Calculated properties

With CCSD(T)//ωB97X-D3(BJ), we obtain for the gas-phase ion-pair formation e⁻ + Hnacnac → CH3NHC(CH2)CHC(CH3)NCH3⁺ (rearranged) + H⁻ + e⁻ (parent molecule: N,N'-dimethyl-2,4-pentanediimine (enamine)) (remark: not checked against measurements) a thermochemical threshold at 0 K of 9.68 eV.

With CCSD(T)//ωB97X-D3(BJ), we obtain for the gas-phase dissociative electron attachment e⁻ + TaF4(SMe) → TaF3(SMe) + F⁻ (remark: not checked against measurements) a thermochemical threshold at 0 K of 2.64 eV.

With r²SCAN-D4//ωB97X-D3(BJ), we obtain for the gas-phase ion-pair formation e⁻ + AsMe2(NEtMe) → AsMe2⁻ + NEtMe⁺ (rearranged) + e⁻ (remark: not checked against measurements) a thermochemical threshold at 0 K of 6.92 eV.

With PBE0-D3(BJ)//ωB97X-D3(BJ), we obtain for the gas-phase dissociative electron attachment e⁻ + InCpCl2 → InCpCl⁻ + Cl (remark: not checked against measurements) a thermochemical threshold at 0 K of 0.64 eV.

With CCSD(T)//ωB97X-D3(BJ), we obtain for the gas-phase dissociative ionization e⁻ + B(CH2SiMe3)Cl2 → BCl2 + CH2SiMe3⁺ (rearranged) + 2 e⁻ (remark: not checked against measurements) a thermochemical threshold at 0 K of 11.16 eV.

With CCSD(T)//ωB97X-D3(BJ), we obtain for the gas-phase dissociative electron attachment e⁻ + VCp(OH) → V(OH)⁻ + Cp (remark: not checked against measurements) a thermochemical threshold at 0 K of 4.05 eV.

Calculations on electron-impact ion-pair formation WF6(THF) → WF5(THF)⁺ + F⁻ in the gas phase (thf: tetrahydrofuran) with ωB97M-V//ωB97X-D3(BJ) (remark: not checked against measurements) yield a thermochemical threshold at 0 K of 8.12 eV.

Calculations on the gas-phase dissociative electron attachment e⁻ + LaH(iPr)2 → La(iPr)2 + H⁻ with ωB97M-V//ωB97X-D3(BJ) (remark: not checked against measurements) yield a thermochemical threshold at 0 K of 2.33 eV.

With CCSD(T)//ωB97X-D3(BJ), we obtain for the reaction SbH2(NiPr2)(g) + e⁻ → SbH2(g) + NiPr2⁻(g) (remark: not checked against measurements) a thermochemical threshold at 0 K of 1.17 eV.

With B2GP-PLYP-D3(BJ)//ωB97X-D3(BJ), we obtain for the gas-phase ion-pair formation e⁻ + Ni(OH)(hfac) → Ni(OH)⁺ + hfac⁻ + e⁻ (hfac: hexafluoroacetylacetonato) (remark: not checked against measurements) a thermochemical threshold at 0 K of 8.84 eV.

Calculations on the gas-phase dissociative electron attachment e⁻ + Si(NEtMe)(OMe)2 → Si(OMe)2 + NEtMe⁻ with CCSD(T)//ωB97X-D3(BJ) (remark: not checked against measurements) yield a thermochemical threshold at 0 K of 1.32 eV.

With CCSD(T)//ωB97X-D3(BJ), we obtain for the gas-phase dissociative electron attachment e⁻ + SnMe2(iPr) → SnMe2 + iPr⁻ (remark: not checked against measurements) a thermochemical threshold at 0 K of 1.61 eV.

Calculations on the gas-phase dissociative electron attachment e⁻ + BMe2(StBu) → BMe2 + StBu⁻ with CCSD(T)//ωB97X-D3(BJ) (remark: not checked against measurements) yield a thermochemical threshold at 0 K of 2.46 eV.

With B2GP-PLYP-D3(BJ)//ωB97X-D3(BJ), we obtain for the gas-phase dissociative ionization e⁻ + TeH(NEt2) → Te(NEt2)⁺ + H + 2 e⁻ (remark: not checked against measurements; a ground state's spin is unsure) a thermochemical threshold at 0 K of 9.61 eV.

With B2GP-PLYP-D3(BJ)//ωB97X-D3(BJ), we obtain for the gas-phase ion-pair formation e⁻ + Pd(OH)(dmap) → Pd(OH)⁻ + dmap⁺ (rearranged) + e⁻ (dmap: 1-dimethylamino-2-propoxo) (remark: not checked against measurements) a thermochemical threshold at 0 K of 5.99 eV.

Calculations on the gas-phase dissociative ionization e⁻ + Ge(OH)(iPr-amd) → Ge(OH) + iPr-amd⁺ (rearranged) + 2 e⁻ (iPr-amd: N,N'-diisopropylacetamidinato) with ωB97M-V//ωB97X-D3(BJ) (remark: not checked against measurements) yield a thermochemical threshold at 0 K of 9.22 eV.